formula, symmetry, system, theory, remark, result
monoclinic HfO2, P21/c, "N on O's site next to a vacancy of O, on the O site with 4 Hf neighbours at a mean 2.20 Å and the O site with 4 Hf neighbours at a mean 2.20 Å, net spin 1 μB at charge 0 and 0 μB at charge -1, in a metastable form at charge 0", DFT-HSE06, "such barriers missed their lab check, and real ones can be far lower", "classical activation energy for electron capture at charge 0, from the CC diagram 0.18 eV; non-radiative electron-capture barrier by Marcus theory, starting from charge state 0 0.16 eV"
alpha-quartz SiO₂, "P3₂21, No. 154", "defect pair of a F-for-O substitution and a Sn-for-Si substitution (FO–SnSi), net magnetization 1 μB (q = 0), 0 μB (q = -1), metastable geometry for q = -1", DFT-r2SCAN, "it has rearranged away from the named sites; such barriers missed their lab check, and real ones can be far lower", "classical activation energy for electron capture at charge 0, from the CC diagram 0.82 eV; non-radiative electron-capture barrier by Marcus theory, starting from charge state 0 0.51 eV; classical barrier to hole trapping by the defect in charge state -1, from configuration-coordinate curves 2.24 eV; nonradiative hole capture barrier in the Marcus approximation, charge state -1 before capture 1.19 eV"
beta-Ga₂O₃, -, "defect pair of a F-for-O substitution and a vacant Ga site (FO–VGa), Ga site: 4-fold O coordination, mean distance 1.84 Å, O site: 3-fold Ga coordination, mean distance 1.91 Å, net moment 3 μB (q = +1) and 2 μB (q = 0), metastable geometry for q = 0", HISS, "the spin is unsure; from an extrapolated curve; such barriers missed their lab check, and real ones can be far lower", "classical activation energy for electron capture at charge +1, from the CC diagram 0.78 eV"
4H-SiC, -, "defect pair of an Al-for-Si substitution and F at an interstitial site (Al_{Si}–Fᵢ), Si_h site, net magnetic moment 1 μB when the charge is -1 and 0 μB when it is -2", DFT-HSE06, "one charge is never the lowest (negative U); the pair isn't bound at some charges; such barriers missed their lab check, and real ones can be far lower", "classical activation energy for electron capture at charge -1, from the CC diagram 0.16 eV"
beta-Si₃N₄, "P6₃/m, No. 176", "defect pair of an O-for-N substitution and a vacant N site (ON–VN), N sites with 3 Si ligands, mean bond length 1.73 Å, and 3 Si ligands, mean bond length 1.74 Å, net spin moment 0 μB when the charge is 0 and 1 μB when it is -1, metastable geometry at charge 0", DFT-r2SCAN, "from an extrapolated curve; such barriers missed their lab check, and real ones can be far lower", "classical activation energy for electron capture at charge 0, from the CC diagram 0.39 eV"